Calculated properties

With DFT-LDA, we obtain for a Pb-on-Al substitution (PbAl) (site 1 of 3) in Al3AuNi4 in P4/mmm (1 of 12 replaced) (remark: doubtful: it includes the strain energy of another functional's geometry) a ΔE_sub of 3.4 eV.
Calculations on a Zn-on-Mg substitution (ZnMg) in MgBaF4 in Cmc2_1 (1 of 4 replaced) with vdW-DF-C09 (remark: doubtful: it includes the strain energy of another functional's geometry) yield a ΔE_sub of 3.7 eV.
With DFT (PBEsol), we obtain for a Li-on-Zn substitution (LiZn) in Ga2ZnAuSc4 in R-3m (1 of 4 replaced) a ΔE_sub of 0.4 eV.
With HSE06 hybrid DFT, we obtain for a Ge-on-Ga substitution (GeGa) in GaInS3 in P6_1 (1 of 6 replaced) (remark: doubtful: it includes the strain energy of another functional's geometry) a ΔE_sub of 2.5 eV.
With DFT (PBEsol), we obtain for a Si-on-Al substitution (SiAl) in AlZn2Au2 in P2/c (1 of 6 replaced) a ΔE_sub of 0.9 eV.
Calculations on a Si-on-Sb substitution (SiSb) (site 2 of 2) in La4Sb3Bi in I4/mmm (1 of 12 replaced) with r²SCAN+SOC yield a ΔE_sub of 2.3 eV.
Calculations on a Mn-on-Mo substitution (MnMo) (next to 6 Ge and 4 Si) in Mo2WGe3Si3 in Cm (1 of 6 replaced) with r2SCAN meta-GGA (remark: doubtful: it includes the strain energy of another functional's geometry) yield a ΔE_sub of 1.3 eV.
With PBEsol+D3(BJ), we obtain for a K-on-Bi substitution (KBi) in rhombohedral Bi2Se3 (1 of 14 replaced) (remark: doubtful: it includes the strain energy of another functional's geometry) a ΔE_sub of 0.2 eV.
With r2SCAN meta-GGA, we obtain for an I-on-Se substitution (ISe) in pyrite-type MgSe2 (1 of 16 replaced) a ΔE_sub of 0.9 eV.
With r2SCAN meta-GGA, we obtain for Hg substituting for Zn (site 4 of 4) in Ir3Zn7 in P-1 (1 in 21) a ΔE_sub of 1.1 eV.
Calculations on an In-on-Ge substitution (InGe) in Ga2Na2GeSe6 in Fdd2 (1 of 4 replaced) with HSE06 hybrid DFT yield a ΔE_sub of 0.6 eV.
With r2SCAN meta-GGA, we obtain for an In-on-Sn substitution (InSn) (site 1 of 2) in PtSn2TiSe8 in P3m1 (1 of 6 replaced) (remark: doubtful: it includes the strain energy of another functional's geometry) a ΔE_sub of 0.2 eV.